Calculated properties

FeCo3Pd3 (Imm2) (at 8 GPa) was studied in DFT (r2SCAN) (remark: doubtful: the cell's symmetry or starting geometry may have kept it from a lower structure), where its near-Fermi-level density of states (DOS, window half-width ≈ 0.2 eV) equals 0.654 states/eV per atom, its DOS spin polarization near EF equals -61.55 % and its maximum atom-resolved spin moment equals 3.109 μB.

Ga1 In1 La6 (P-6m2, hexagonal) (under 2 GPa pressure) was studied in DFT (r2SCAN), where its near-Fermi-level density of states (DOS, window half-width ≈ 0.2 eV) equals 1.132 states/eV per atom.

Al1 C1 Co1 Ni2 (P4/mmm, tetragonal) was studied in hybrid DFT (HSE06), where its near-Fermi-level density of states (DOS, window half-width ≈ 0.2 eV) equals 0.146 states/eV per atom, its DOS spin polarization near EF equals 34.77 % and its maximum atom-resolved spin moment equals 1.524 μB.

Within rVV10, Mn1 Si1 Zn1 (P4/nmm, tetragonal) (remark: not the ground state) is found to have a near-Fermi-level density of states (DOS, window half-width ≈ 0.2 eV) of 0.520 states/eV per atom, a DOS spin polarization near EF of -8.20 % and a maximum atom-resolved spin moment of 1.737 μB.

Within DFT (PBEsol), Ni1 Ru3 W2 (Cm, monoclinic) (-2.4% isotropic strain within the (100) plane) is found to have a near-Fermi-level density of states (DOS, window half-width ≈ 0.2 eV) of 0.988 states/eV per atom, an E(ε) − E(0) of 18.43 meV/atom and an average in-plane stress (σxx + σyy)/2 (tensile > 0) of -8.102 GPa.

trichromium dicarbide (P4/mbm, tetragonal) was studied in DFT (r2SCAN), where its near-Fermi-level density of states (DOS, window half-width ≈ 0.2 eV) equals 0.859 states/eV per atom.

Cr5 Si1 (Cmmm, orthorhombic) was studied in BLYP, where its near-Fermi-level density of states (DOS, window half-width ≈ 0.2 eV) equals 0.469 states/eV per atom.

Bi1 La1 Sb1 Y1 (R3m, rhombohedral) (uniaxial strain ε = +1% along [11-20]) was studied in HISS+SOC, where its near-Fermi-level density of states (DOS, window half-width ≈ 0.2 eV) equals 0.105 states/eV per atom.

Within MS-B86bl, Au4 Pt4 Zr1 (I4/mmm, tetragonal) is found to have a near-Fermi-level density of states (DOS, window half-width ≈ 0.2 eV) of 0.288 states/eV per atom.

A 2D slab of copper dichloride (uniaxial strain of +2.4% in the sheet plane, transverse to the shortest primitive vector, no Poisson relaxation) was studied in DFT-LDA, where its near-Fermi-level density of states (DOS, window half-width ≈ 0.2 eV) equals 1.029 states/eV per atom and its maximum atom-resolved spin moment equals 0.000 μB.

B2 Ir2 Sr1 (Fddd, orthorhombic) (+3% isotropic strain within the (001) plane) was studied in DFT-LDA, where its near-Fermi-level density of states (DOS, window half-width ≈ 0.2 eV) equals 0.226 states/eV per atom.

Cu2 Fe5 V1 (I4/mmm, tetragonal) was studied in WC (remark: doubtful), where its near-Fermi-level density of states (DOS, window half-width ≈ 0.2 eV) equals 0.876 states/eV per atom, its DOS spin polarization near EF equals -35.57 % and its maximum atom-resolved spin moment equals 2.338 μB.

C2 Ge1 Si1 (R3m, rhombohedral) (under 4.5 GPa pressure) was studied in rev-vdW-DF2, where its near-Fermi-level density of states (DOS, window half-width ≈ 0.2 eV) equals 0.171 states/eV per atom.

Hf3Ru3GeSi2 (P-62m) was studied in DFT (r2SCAN), where its near-Fermi-level density of states (DOS, window half-width ≈ 0.2 eV) equals 0.405 states/eV per atom.

HfN (P63/mmc) (started as P63/mmc) was studied in SOGGA11, where its near-Fermi-level density of states (DOS, window half-width ≈ 0.2 eV) equals 0.252 states/eV per atom, its G_VRH equals 179.0 GPa, its Young's modulus E in the Hill approximation equals 441.9 GPa, its elastic stiffness c11 equals 553.2 GPa, its elastic stiffness c12 equals 152.2 GPa and its elastic stiffness c13 equals 120.5 GPa. Measurements on HfN (Fm-3m) find a Young's modulus of 420 GPa (ceramic, 298 K, 5% porosity). Measurements on HfN (cubic, Fm-3m) find a shear modulus of 202 GPa.

Within SCAN, Pt2AgNiSi4 (Pm) (+3% biaxial strain in the (001) plane) is found to have a near-Fermi-level density of states (DOS, window half-width ≈ 0.2 eV) of 0.311 states/eV per atom.

C1 Ca1 Co1 (P4/nmm, tetragonal) was studied in DFT (r2SCAN), where its near-Fermi-level density of states (DOS, window half-width ≈ 0.2 eV) equals 0.390 states/eV per atom.

Within r2SCAN+rVV10, ScRh2Ga4 (R-3m) is found to have a near-Fermi-level density of states (DOS, window half-width ≈ 0.2 eV) of 0.439 states/eV per atom.

Al1 In2 O6 V1 (R3, rhombohedral) was studied in PBEsol+SOC, where its near-Fermi-level density of states (DOS, window half-width ≈ 0.2 eV) equals 0.569 states/eV per atom, its maximum atom-resolved spin moment equals 1.820 μB and its maximum absolute site-resolved orbital moment m_orb equals 0.053 μB.

Pt3Se (Cmcm) (at 8 GPa) was studied in DFT (PBEsol), where its near-Fermi-level density of states (DOS, window half-width ≈ 0.2 eV) equals 0.712 states/eV per atom.

Ge1 Si1 (I-4m2, tetragonal) was studied in DFT (r2SCAN), where its near-Fermi-level density of states (DOS, window half-width ≈ 0.2 eV) equals 0.337 states/eV per atom and its average Fermi velocity equals 13.57 10⁵ m/s.

Fe1 Ni2 Pd6 (Fmmm, orthorhombic) (-1.2% isotropic strain within the (001) plane) was studied in BEEF-vdW, where its near-Fermi-level density of states (DOS, window half-width ≈ 0.2 eV) equals 0.840 states/eV per atom, its DOS spin polarization near EF equals -61.06 % and its maximum atom-resolved spin moment equals 3.157 μB.

CuAuSn (I4/mmm) (+3.6% uniaxial strain along [100], other dimensions held) was studied in MS1, where its near-Fermi-level density of states (DOS, window half-width ≈ 0.2 eV) equals 0.303 states/eV per atom.

Within BLYP, Cu4 Nb1 Pt1 (F-43m, cubic) (+3.6% (001) biaxial strain, out-of-plane dimension fixed) is found to have a near-Fermi-level density of states (DOS, window half-width ≈ 0.2 eV) of 0.614 states/eV per atom.